amorphous In-Ga-Zn oxide (In:Ga:Zn = 1:1:4), Ga atom (neighbours O at 1.82, 1.89, 1.89, 2.04 and 2.09 Å; nearest metal Zn at 2.84 Å; 2.35 Å from the defect) at interstitial H (charge 0; as H on metal; nearest metals Zn at 1.8 Å, Zn at 2.1 Å, Ga at 2.4 Å, Zn at 2.4 Å and Zn at 2.9 Å)
functional: LAK on r2SCAN geometries
remark: a learned potential made the glass; the isotropic part lacks core polarization; this form is never the stable one in HSE06
⁶⁹Ga isotropic HFC constant: -51.9 MHz
⁶⁹Ga principal hyperfine coupling (smallest in magnitude): -50.7 MHz
principal value of A(⁶⁹Ga) with the second-largest magnitude: -51.2 MHz
largest-magnitude ⁶⁹Ga A-tensor principal component: -53.8 MHz

amorphous Ga-Zn oxide (Ga:Zn = 5:1), Ga atom (neighbours O at 1.84, 1.93, 1.93, 1.94 and 2.15 Å; nearest metal Ga at 2.87 Å; 2.54 Å from the defect) at interstitial H (charge 0; as H on metal; nearest metals Zn at 1.8 Å, Zn at 2.3 Å, Ga at 2.5 Å, Ga at 2.9 Å and Ga at 3.1 Å)
functional: HSE06 on r2SCAN geometries
remark: a learned potential made the glass; this method's Ga and In couplings were 30 to 70% too small in two measured radicals; the isotropic part lacks core polarization; this form is never the stable one in HSE06
⁶⁹Ga isotropic HFC constant: -30.1 MHz
⁶⁹Ga principal hyperfine coupling (smallest in magnitude): -29.1 MHz
principal value of A(⁶⁹Ga) with the second-largest magnitude: -30.2 MHz
largest-magnitude ⁶⁹Ga A-tensor principal component: -31.0 MHz

amorphous Ga₂O₃, Ga atom (neighbours O at 1.89, 1.92, 2.09 and 2.09 Å; nearest metal Ga at 3.05 Å; 1.76 Å from the defect) with the most spin in its sphere at an O vacancy holding one H (charge 0; as H on metal; the missing O was bonded to 3 Ga; nearest metals Ga at 1.8 Å, Ga at 1.8 Å, Ga at 2.5 Å, Ga at 3.1 Å and Ga at 3.4 Å)
functional: HSE06 on r2SCAN geometries
remark: not checked against measurements; a learned potential made the glass; this method's Ga and In couplings were 30 to 70% too small in two measured radicals; the isotropic part lacks core polarization; this form is never the stable one in HSE06
⁶⁹Ga isotropic HFC constant: 2735 MHz
⁶⁹Ga principal hyperfine coupling (smallest in magnitude): 2673 MHz
principal value of A(⁶⁹Ga) with the second-largest magnitude: 2675 MHz
largest-magnitude ⁶⁹Ga A-tensor principal component: 2857 MHz

In-Ga-Zn oxide (amorphous, 1:2:1 metal atomic ratio), Ga atom (neighbours O at 1.84, 1.91, 1.91 and 1.92 Å; nearest metal In at 3.06 Å; 4.52 Å from the defect) at an O vacancy (charge +1; the missing O was bonded to 1 In, 1 Ga and 1 Zn; nearest metals In at 1.9 Å, Zn at 2.0 Å, Ga at 2.7 Å, Zn at 3.4 Å and Ga at 3.5 Å)
functional: r2SCAN
remark: not checked against measurements; a learned potential made the glass; it may ionize in a larger cell; this method's Ga and In couplings were 30 to 70% too small in two measured radicals; the isotropic part lacks core polarization; this form is never the stable one in HSE06
⁶⁹Ga isotropic HFC constant: 77.7 MHz
⁶⁹Ga principal hyperfine coupling (smallest in magnitude): 76.7 MHz
principal value of A(⁶⁹Ga) with the second-largest magnitude: 77.0 MHz
largest-magnitude ⁶⁹Ga A-tensor principal component: 79.6 MHz

amorphous Ga-Zn mixed oxide with a molar Ga-to-Zn ratio of 2:1, Ga atom (neighbours O at 1.85, 1.88, 1.91 and 1.97 Å; nearest metal Ga at 3.08 Å; 3.93 Å from the defect) at an O vacancy (charge +1; the missing O was bonded to 3 Ga; nearest metals Ga at 1.6 Å, Ga at 1.8 Å, Ga at 1.9 Å, Ga at 3.3 Å and Zn at 3.5 Å)
functional: LAK on r2SCAN geometries
remark: not checked against measurements; a learned potential made the glass; it may ionize in a larger cell; the isotropic part lacks core polarization; this form is never the stable one in HSE06
⁶⁹Ga isotropic HFC constant: 219 MHz
⁶⁹Ga principal hyperfine coupling (smallest in magnitude): 214 MHz
principal value of A(⁶⁹Ga) with the second-largest magnitude: 215 MHz
largest-magnitude ⁶⁹Ga A-tensor principal component: 227 MHz

In-Ga-Zn oxide (amorphous, 1:3:6 metal atomic ratio), Ga atom (neighbours O at 1.84, 1.85 and 1.86 Å; nearest metal Zn at 2.62 Å; 3.08 Å from the defect) with the most spin in its sphere at an O vacancy holding one H (charge 0; as H on metal; the missing O was bonded to 2 Ga and 2 Zn; nearest metals Zn at 1.8 Å, Zn at 2.2 Å, Ga at 2.7 Å, Ga at 3.1 Å and Ga at 3.4 Å)
functional: r2SCAN
remark: not checked against measurements; a learned potential made the glass; this method's Ga and In couplings were 30 to 70% too small in two measured radicals; the isotropic part lacks core polarization; this form is never the stable one in HSE06
⁶⁹Ga isotropic HFC constant: 2170 MHz
⁶⁹Ga principal hyperfine coupling (smallest in magnitude): 2102 MHz
principal value of A(⁶⁹Ga) with the second-largest magnitude: 2104 MHz
largest-magnitude ⁶⁹Ga A-tensor principal component: 2303 MHz

In-Ga-Zn oxide (amorphous, 1:3:2 metal atomic ratio), Ga atom (neighbours O at 1.81, 1.88 and 1.90 Å; nearest metal Zn at 2.92 Å; 1.73 Å from the defect) with the most spin in its sphere at an O vacancy (charge +1; the missing O was bonded to 2 Ga and 1 Zn; nearest metals Ga at 1.7 Å, Ga at 1.8 Å, Zn at 2.0 Å, Ga at 2.7 Å and Zn at 3.4 Å)
functional: HSE06 on r2SCAN geometries
remark: not checked against measurements; a learned potential made the glass; this method's Ga and In couplings were 30 to 70% too small in two measured radicals; the isotropic part lacks core polarization; this form is never the stable one in HSE06
⁶⁹Ga isotropic HFC constant: 1669 MHz
⁶⁹Ga principal hyperfine coupling (smallest in magnitude): 1597 MHz
principal value of A(⁶⁹Ga) with the second-largest magnitude: 1600 MHz
largest-magnitude ⁶⁹Ga A-tensor principal component: 1810 MHz

non-crystalline InGaZnO₄ formed by cooling at 270 kelvin per picosecond, Ga atom (neighbours O at 1.80, 1.81 and 1.90 Å; nearest metal Ga at 2.83 Å; 1.53 Å from the defect) with the most spin in its sphere at an O vacancy (charge +1; the missing O was bonded to 1 In and 2 Ga; nearest metals Ga at 1.5 Å, Ga at 1.7 Å, In at 2.4 Å, In at 3.4 Å and In at 3.7 Å)
functional: HSE06 on r2SCAN geometries
remark: not checked against measurements; a learned potential made the glass; this method's Ga and In couplings were 30 to 70% too small in two measured radicals; the isotropic part lacks core polarization; this form is never the stable one in HSE06
⁶⁹Ga isotropic HFC constant: 1282 MHz
⁶⁹Ga principal hyperfine coupling (smallest in magnitude): 1220 MHz
principal value of A(⁶⁹Ga) with the second-largest magnitude: 1225 MHz
largest-magnitude ⁶⁹Ga A-tensor principal component: 1402 MHz